Computed values

With optB88-vdW, we obtain for ordered Cd0.5Mg0.5SnO2 (No. 99) (remark: doubtful: it includes the strain energy of another functional's geometry) a ΔEf of -1.5 eV/atom. With PBE+U, we obtain for Ti3TlNi4O12 (No. 148) a ΔEf of -2.0 eV/atom. With r²SCAN, we obtain for Zn2FeSi (No. 225) (remark: not the ground state) a ΔEf of 0.4 eV/atom. Calculations on GdLaPt4 (F-43m) with r²SCAN (remark: doubtful: it includes the strain energy of another functional's geometry) yield a ΔEf of -1.1 eV/atom. Measurements on Na2MoO4 (Fd-3m) find a formation enthalpy of -1466 kJ/mol, or -2.171 eV/atom (298 K). With DFT-LDA, we obtain for α-Na2MoO4 a ΔEf of -2.3 eV/atom. With SevenNet-0 (machine-learned potential), we obtain for ordered RbBa1.5Sr1.5 (No. 160) a ΔEf of 0.1 eV/atom. With SevenNet-0 (machine-learned potential), we obtain for ordered Ba0.5Sr0.5ZrSe3 (No. 187) a ΔEf of -1.5 eV/atom. Calculations on ordered GeZnSe0.5Te1.5 (No. 123) with GGA-PBE yield a ΔEf of -0.2 eV/atom.